Simulation summary

compound & space group & system & theory & remark & result & measured \\
\hline
trigonal NbTa$_{2}$ & P-3m1 & - & v2-sregTM & - & density of states within about 0.2 eV of the Fermi level 1.284 states/eV per atom; mean Fermi velocity 3.865 10⁵ m/s & - \\
tetragonal Ga$_{4}$In$_{4}$Mg(001) surface & I4/mmm & 7.1 Å thick & GAM & doubtful: it includes the strain energy of another functional's geometry & surface energy 0.4 J/m² & - \\
monoclinic Al$_{2}$AsGa$_{4}$Sb$_{5}$ & C2 & - & PET-OMAD-S (machine-learned potential) & - & elastic Debye temperature 258.8 K & - \\
orthorhombic NiMoO$_{4}$ (nickel(II) molybdate) & Cmcm & (110) slab, 9.4 Å thick & DFT-PBEsol & - & surface energy 2.1 J/m² & - \\
orthorhombic Ca$_{2}$Ga$_{2}$O$_{5}$ & Ima2 & phosphorus incorporated on the gallium sublattice (6-fold site), site fraction 1/8 & TM & - & calculated widest gap near the Fermi level 1.704 eV; calculated gap between filled and empty levels 1.704 eV & - \\
F$_{4}$NiSr & - & thin film exposing the (010) face, slab thickness of about 7 Å, surface indexed in the ordered cell & DFT-HSE06 & not the ground state & largest spin moment on one atom 1.791 μB & - \\
trigonal C$_{4}$SiTaZr$_{2}$(11-20) surface & P3m1 & 6.8 Å thick & DFT-PBEsol & - & ionization energy 3.4 eV & - \\
cubic Au$_{7}$Rh & Fm-3m & gallium incorporated on the gold sublattice (next to 12 Au), site fraction 1/28 & DFT-PBEsol & - & substitution energy -0.5 eV & - \\
rhombohedral AlGa$_{6}$N$_{3}$P$_{4}$ & R3m & neutral aluminum on the gallium site (site 2 of 6), periodic cell with 42 atoms & HSEsol & - & calculated gap between filled and empty levels 0.000 eV & - \\
monoclinic Mo$_{2}$O$_{7}$Zn & P2$_{1}$ & tungsten incorporated on the molybdenum sublattice (site 1 of 2), 12.5% W-doped & HISS+SOC & doubtful: differences from other cells or methods may come from unequal k-meshes, smearings or other settings & calculated widest gap near the Fermi level 6.171 eV; calculated gap between filled and empty levels 6.171 eV & - \\
tetragonal Cu$_{4}$HfZn$_{4}$(110) surface & I4/mmm & 11.9 Å thick & N12 & - & work function 4.1 eV & - \\
orthorhombic GeHfIr & Pnma & neutral iridium interstitial, periodic cell with 24 atoms & DFT-HSE06 & - & density of states within about 0.4 eV of the Fermi level 0.282 states/eV per atom & - \\
trigonal Ba$_{3}$O$_{9}$Sc$_{2}$Zr & P-3m1 & - & AM05 & - & density of states within about 0.4 eV of the Fermi level 0.798 states/eV per atom & - \\
cubic CdF$_{6}$Hf(001) surface & Fm-3m & 12.6 Å thick & DFT-HSE06 & - & ionization energy 11.1 eV & - \\
orthorhombic AgCu$_{4}$Ni$_{8}$Sn$_{3}$ & Pmmm & cobalt incorporated on the nickel sublattice (next to 2 Ag, 4 Cu, 4 Ni and 2 Sn), site fraction 1/16 & DFT-r2SCAN & - & lattice constant a 3.842 Å; lattice constant b 6.926 Å; lattice constant c 7.663 Å; mean distance from the doped site to its 12 nearest neighbours 2.616 Å; change in volume per atom -0.119 % & - \\
orthorhombic ScGe (scandium monogermanide) & Pnma & - & r2SCAN+SOC & - & formation energy -0.9 eV per atom & - \\
tetragonal Pt (platinum) & I4/mmm & (110) slab, 21.3 Å thick & r2SCAN+SOC & - & calculated band gap 0.0 eV & bulk Pt (Fm-3m): band gap 0 eV (a metal, no gap) \\
triclinic F$_{2}$MgMn$_{2}$O$_{8}$P$_{2}$ & P1 & neutral fluorine-site vacancy (next to 1 Mg and 1 Mn), periodic cell with 30 atoms & DFT-HSE06 & - & mean outward shift of the defect site's first shell of neighbours 0.311 Å; largest shift of a host atom 0.912 Å & - \\
tetragonal BaZrO$_{3}$ (barium zirconium oxide) & I4/mcm & carbon incorporated on the oxygen sublattice (6-fold site), 16.7% C-doped & DFT (LDA) & - & net spin moment of the cell 1.915 μB; largest spin moment on one atom 0.464 μB & - \\
WFePd6 & P4/mmm & - & DFT-r2SCAN & doubtful: the run may have ended in a false, metastable or unconverged electronic or spin state & density of states within about 0.4 eV of the Fermi level 0.712 states/eV per atom; spin polarisation near the Fermi level -36.86 % & - \\
Hf2WTiC4 & R3m & (11-20) surface, 7.9 Å film & DFT-HSE06 & - & calculated band gap 0.0 eV & - \\
La8Ge5As & I-4 & - & HSE03 & - & density of states within about 0.4 eV of the Fermi level 0.566 states/eV per atom & - \\
cubic GaNiSn & F-43m & indium incorporated on the gallium sublattice, site fraction 1/8 & r2SCAN+rVV10 & - & density of states within about 0.4 eV of the Fermi level 0.327 states/eV per atom & - \\
PbCdOCl2 & P21/c & neutral Cd-on-Pb antisite, 40-atom cell, from the pure elements & DFT (LDA) & doubtful: it includes the strain energy of another functional's geometry & formation energy 1.3 eV & - \\
monoclinic AgCu$_{3}$P$_{4}$Se$_{4}$ & Pm & - & DFT-r2SCAN & - & mean distance from Cu to its 4 nearest neighbours 2.365 Å; mean distance from Ag to its 4 nearest neighbours 2.565 Å & - \\
HfZr2NbN4 & R-3m & (11-20) surface, 8.0 Å film & optB88-vdW & doubtful: it includes the strain energy of another functional's geometry & surface energy 2.9 J/m² & - \\
tetragonal Ba$_{2}$PSb$_{2}$Sc$_{2}$ & I4/mmm & - & DFT-r2SCAN & - & volume 31 Å³ per atom & - \\
cubic PtSbSe & P2$_{1}$3 & bismuth incorporated on the antimony sublattice, site fraction 1/16 & DFT-PBEsol & - & density of states within about 0.4 eV of the Fermi level 0.408 states/eV per atom & - \\
tetragonal Bi$_{3}$InTe$_{4}$(100) surface & I4/mmm & 16.0 Å thick & DFT-HSE06 & doubtful & density of states within about 0.2 eV of the Fermi level 0.366 states/eV per atom & - \\
hexagonal Co$_{2}$Ga$_{3}$RhZr$_{3}$ & P-62m & - & DFT-HSE06 & - & density of states within about 0.2 eV of the Fermi level 0.422 states/eV per atom & - \\
tetragonal Al$_{7}$Co$_{3}$Cu$_{4}$ & P4/mmm & zinc incorporated on the aluminum sublattice (site 1 of 4), 14.3% Zn-doped & PBEsol+DMFT & - & largest lasting moment of a d shell in the paramagnet 0.277 μB; largest instantaneous moment of a d shell 1.327 μB & - \\
tetragonal Al$_{2}$Co$_{3}$Mo(101) surface & P4/mmm & 5.2 Å thick & v2-sregTM & - & calculated band gap 0.0 eV & - \\